formula; space group; functional; absorption of a small sphere in water (400 to 700 nm) [μm²/μm³]; absorption of a small sphere in water (700 to 1350 nm) [μm²/μm³]
CdBe2Zr2; Cmmm, #65; DFT-r2SCAN; 17; 6.0
Np2KSe6; Immm, #71; r2SCAN+rVV10; 4.7; 2.9
CuTiGe; Pnma, #62; DFT-r2SCAN; 13; 4.4
BiAu2BaSb; P2_1/m, #11; r2SCAN+rVV10; 15; 6.6
BiLa6As2S3; C2/m, #12; r2SCAN+rVV10; 11; 18
SnPt2SrSi; P4/nmm, #129; DFT-r2SCAN; 28; 5.3
Sc3SiN2; P6_3/mmc, #194; DFT-r2SCAN; 23; 5.8
elemental silicon-III; -; DFT-r2SCAN; 2.5; 0.59
Ag4Cu; C2/m, #12; DFT-r2SCAN; 42; 0.49
Ag4Au5; I4/mmm; DFT-r2SCAN; 38; 0.84
CuRu5Zr6; Immm, #71; DFT-r2SCAN; 11; 4.8
RhCaGe3; Cmmm, #65; DFT-r2SCAN; 19; 8.1